{"compound": "Pd3PtBi4(001) surface", "space_group": "Cm", "method": "r²SCAN", "specific surface energy [J/m²]": 0.45}
{"compound": "Dy3Co3Zn", "space_group": "Cmcm", "method": "r2SCAN+rVV10", "remark": "4f moments left out", "largest site-resolved magnetic moment [μ_B]": 1.35, "net magnetization [T]": 0.00, "absolute value of the spin polarization at EF [%]": 0.00, "min(E_non-FM) − EFM [meV per magnetic atom]": -22}
{"compound": "Zn2SiO4-III", "space_group": "Pnma", "method": "G0W0 from r2SCAN", "calculated direct–fundamental quasiparticle gap difference (G₀W₀, electron–hole interaction neglected) [eV]": 0.00}
{"compound": "KErTe2", "space_group": "R-3m", "method": "HSE06", "remark": "4f levels left out", "calculated smallest valence-to-conduction band separation at the same k-point [eV]": 3.08, "calculated electronic band gap Eg with SOC included [eV]": 1.64}